DFT results

At the r²SCAN level, an O atom (bonded to 1 In and 3 Zn; 2.94 Å from the defect) at interstitial H (charge -1; as H on metal; nearest metals Zn at 1.7 Å, In at 1.9 Å, Zn at 2.7 Å, Zn at 2.8 Å and Zn at 3.0 Å) in amorphous In-Zn-O with In:Zn = 1:5 (remark: not checked against measurements; a learned potential made the glass; usually not the lowest form at this charge; includes a lasting rearrangement of the glass; without the cell's charged background, about 0.2 eV higher per unit of positive charge; with the core hole its sign may differ) shows an initial-state O 1s core-level shift (CLS) from the mean O binding energy in the defect-free film of 0.13 eV and an O 1s binding energy shift in the initial-state approximation, relative to the same atom without the defect of 0.12 eV.
At the r²SCAN level, an O atom (bonded to 1 In and 3 Ga; 3.78 Å from the defect) at interstitial H (charge -1; as H on metal; nearest metals In at 1.8 Å, In at 1.8 Å, Ga at 3.0 Å, Ga at 3.1 Å and In at 3.3 Å) in amorphous In-Ga-O with In:Ga = 2:1 (remark: not checked against measurements; a learned potential made the glass; usually not the lowest form at this charge; without the cell's charged background, about 0.2 eV higher per unit of positive charge; with the core hole its sign may differ) shows an initial-state O 1s core-level shift (CLS) from the mean O binding energy in the defect-free film of 1.26 eV and an O 1s binding energy shift in the initial-state approximation, relative to the same atom without the defect of 0.07 eV.
According to r²SCAN, an O atom (bonded to 1 In and 3 Zn; 3.93 Å from the defect) at an O vacancy with one H 3.6 Å away (charge -1; as H on metal; the missing O was bonded to 2 In and 1 Zn; the metals nearest to the vacant site are In at 1.6 Å, In at 2.1 Å, In at 2.2 Å, Zn at 2.6 Å and Zn at 3.1 Å) in amorphous In-Ga-Zn oxide (In:Ga:Zn = 3:1:1) (remark: not checked against measurements; a learned potential made the glass; it may ionize in a larger cell; metals trap two of the electrons, and in HSE06 such forms are almost never as stable as charge +1; without the cell's charged background, about 0.2 eV higher per unit of positive charge; with the core hole its sign may differ) has an initial-state O 1s core-level shift (CLS) from the mean O binding energy in the defect-free film of -0.19 eV and an O 1s binding energy shift in the initial-state approximation, relative to the same atom without the defect of -0.04 eV.
According to r²SCAN, an O atom (bonded to 1 In, 2 Ga and 1 Zn; 3.64 Å from the defect) at an O vacancy holding one H (charge +1; as H on metal; the missing O was bonded to 1 In and 2 Zn; nearest metals Zn at 1.9 Å, In at 1.9 Å, Zn at 1.9 Å, Ga at 3.5 Å and Ga at 3.7 Å) in amorphous multicomponent oxide with In, Ga and Zn cations in a mole ratio of 1:2:1 (remark: not checked against measurements; a learned potential made the glass; includes a lasting rearrangement of the glass; without the cell's charged background, about 0.2 eV higher per unit of positive charge; with the core hole its sign may differ) has an initial-state O 1s core-level shift (CLS) from the mean O binding energy in the defect-free film of 0.59 eV and an O 1s binding energy shift in the initial-state approximation, relative to the same atom without the defect of 0.01 eV.